First-principles data

* Cu3NbSe3Te in R3m: MGGAC directionally averaged hole effective mass (harmonic mean) 0.604 m0